{"formula": "Si(111), with one H on each top Si atom", "case": "etch step (*Si)GeBr3 + HF(g) + H2O(g) → *SiH + GeBr3F(g) + H2O(g) (HF breaking the last Ge-Si back bond, with H2O as the proton's relay), 1.15 nm² cell", "xc": "r²SCAN+rVV10", "dipole change Δμ per cell along the outward surface normal (TS minus starting surface) [e Å]": 0.09, "q_Hirshfeld(reacting Si, TS) [e]": 0.01, "q_Hirshfeld(reacting Ge, TS) [e]": 0.34, "q_Hirshfeld(reacting F, TS) [e]": -0.21, "q_Hirshfeld(reacting O, TS) [e]": -0.13, "dipole moment change Δμz per cell (z pointing out of the surface, after minus before the step, any volatile product removed) [e Å]": 0.38}